{"formula": "Ga3YN4", "sg": "P-43m", "case": "Zn substituting for Y, 1 in 4", "xc": "rVV10", "net spin moment of the cell [μB]": 0.999, "largest spin moment on one atom [μB]": 0.111}
{"formula": "paraelectric SbSI", "sg": "Pnma", "case": "Si substituting for Sb, 1 in 8", "xc": "r2SCAN+rVV10", "net spin moment of the cell [μB]": 1, "largest spin moment on one atom [μB]": 0.265}
{"formula": "ScAl5N6", "sg": "R3", "case": "C substituting for N (site 4 of 4), 1 in 12", "xc": "vdW-DF2", "net spin moment of the cell [μB]": 1, "largest spin moment on one atom [μB]": 0.478}
{"formula": "ZrTiP2Cl2", "case": "Ga substituting for Ti in a sheet, 1 in 6", "xc": "r²SCAN", "net spin moment of the cell [μB]": 1, "largest spin moment on one atom [μB]": 0.159}
{"formula": "InGaS3", "sg": "R3c", "case": "Pb_In center, 1 in 6", "xc": "HSE06", "remark": "doubtful", "net spin moment of the cell [μB]": 0.500, "largest spin moment on one atom [μB]": 0.085}
{"formula": "InAlP2", "sg": "P3m1", "case": "V_In⁰ center, 36-atom cell", "xc": "PBEsol", "remark": "doubtful", "net spin moment of the cell [μB]": 0.250, "largest spin moment on one atom [μB]": 0.063}
{"formula": "Mg2Zn5O7", "sg": "R3m", "case": "Cu_Zn center (site 5 of 5), 1 in 15", "xc": "HSE06", "net spin moment of the cell [μB]": 1, "largest spin moment on one atom [μB]": 0.758}
{"formula": "Cd2SeSO8", "sg": "Pm", "case": "neutral Cd vacancy (site 2 of 2), 24-atom cell", "xc": "r²SCAN", "net spin moment of the cell [μB]": 2, "largest spin moment on one atom [μB]": 0.424}
{"formula": "GeSi2N4", "sg": "P21/m", "case": "V_N⁰ center (site 2 of 4), 28-atom cell", "xc": "LDA", "remark": "doubtful", "net spin moment of the cell [μB]": 0.330, "largest spin moment on one atom [μB]": 0.021}
{"formula": "MgZn3Te4", "sg": "Pmm2", "case": "Sb_Zn center (site 2 of 2), 1 in 12", "xc": "r²SCAN", "net spin moment of the cell [μB]": 1, "largest spin moment on one atom [μB]": 0.287}
{"formula": "rock-salt KCl", "sg": "Fm-3m", "case": "Te substituting for Cl, 1 in 16", "xc": "optB88-vdW", "net spin moment of the cell [μB]": 0.998, "largest spin moment on one atom [μB]": 0.426}
{"formula": "Zn2GeSiN4", "sg": "Pc", "case": "neutral Si vacancy, 32-atom cell", "xc": "mBJ", "net spin moment of the cell [μB]": 4, "largest spin moment on one atom [μB]": 0.599}